## rhombohedral BiLuO3 (R-3, rhombohedral), at 6 GPa
HSE06 results
calculated smallest direct gap: 3.618 eV

## monoclinic Ag2K2Se4Zr (C2/m, monoclinic)
MACE-MPA-0+D3(BJ) (machine-learned potential) results
remark: without LO-TO splitting
top optical phonon: 188 cm-1

## trigonal Al4AsB2P5 (P3m1, trigonal), +0.75% biaxial strain in the (0001) plane
r²SCAN results
lowest optical phonon at the zone centre (negative if imaginary): 62.78 cm⁻¹

## tetragonal AgCuSn (P4/nmm, tetragonal)
r²SCAN results
density: 8.190 g/cm³
mean distance to the nearest neighbour: 2.677 Å
lattice constant a: 4.505 Å
lattice constant c: 5.797 Å
mean distance from the Ag site to its 4 nearest neighbours: 2.682 Å

## monoclinic CrGe4V3Zr4 (C2/m, monoclinic)
GGA-PBEsol results
remark: doubtful: the cell and its end members may not have kept one structure
energy of mixing from ZrVGe and ZrCrGe in the I4/mmm structure: -13.05 meV/atom

## orthorhombic Ag2BaInSn (Imm2, orthorhombic)
r²SCAN+SOC results
density of states within about 0.2 eV of the Fermi level: 0.418 states/eV per atom

## cubic ordered Hf0.5Zr0.5Ta2 (F-43m, cubic)
r²SCAN results
energy of formation: 0.1 eV/atom

## orthorhombic AlCuNi (Imm2, orthorhombic)
r²SCAN results
electron-phonon coupling constant λ: 0.383
electrons' mean free path at 300 K: 12.00 nm